Calculated properties

monoclinic (NH4)2SrFe(CN)6 (P2_1/c) / r2SCAN+rVV10 / shear modulus of elasticity 10.8 GPa / E-modulus 29.3 GPa / Poisson's ratio 0.36 / density 1.89 g/cm^3 / bulk modulus (K) 34.9 GPa / universal anisotropy index A^U 0.84
tetragonal Ba2MnTe2F2 (P-4m2) / r2SCAN+rVV10 / shear modulus of elasticity 22.3 GPa / E-modulus 57.3 GPa / Poisson's ratio 0.29 / density 5.48 g/cm^3 / bulk modulus (K) 43.5 GPa / universal anisotropy index A^U 1.2
β-CdUO4 / DFT (r2SCAN) / shear modulus of elasticity 44.4 GPa / E-modulus 120 GPa / Poisson's ratio 0.35 / density 8.05 g/cm^3 / bulk modulus (K) 123 GPa / universal anisotropy index A^U 3.3
monoclinic (ClO2)SbF6 (P2/c) / r2SCAN+rVV10 / shear modulus of elasticity 11.5 GPa / E-modulus 29.1 GPa / Poisson's ratio 0.26 / density 3.62 g/cm^3 / bulk modulus (K) 18.5 GPa / universal anisotropy index A^U 1.0